Calculated properties

## amorphous SiO2 with a surface OH concentration of 4.1 × 10¹⁴ cm⁻², etch step (*O)SiF3 + HF(g) → *OH + SiF4(g) (HF breaking the last Si-O back bond; once the site has reacted with 2 HF), at a site where one Si atom starts bonded to F at 1.56, F at 1.57, F at 1.57, O at 1.60 Å, 1.45 nm² cell
rev-vdW-DF2//r2SCAN+rVV10 results
remark: not checked against measurements; one patch of a glass that a learned potential made; one site of one small amorphous model; the surface is metastable, as it has a lower form
adsorption energy before reaction (negative if bound): -0.58 eV

## Si(001)-(2×1):H surface, apart from the reacting sites, reaction PH2C(CH3)3(g) → PH2* + C(CH3)3* (dissociative adsorption) at neighbouring atoms of two dimers in one row (bare Si and bare Si), 2.36 nm² cell
RPBE//r2SCAN+rVV10 results
remark: not checked against measurements
adsorption energy before reaction (negative if bound): -0.66 eV
reaction energy (from the separated reactants to the product): -1.67 eV